Simulation summary

Task: estimate the r²SCAN+rVV10 result for wurtzite ZnO with Mg on 25% of the cation sites, with the dopants filling adjacent basal planes in turn (stress-free, Zn36Mg12O48 cell).
Answer: effective number of nearest neighbors of Mg 4.0, average length of bonds to Mg 1.959 Å, effective number of nearest neighbors of Zn 4.0, average length of bonds to Zn 1.970 Å, effective number of nearest neighbors of O 4.0 and average length of bonds to O 1.968 Å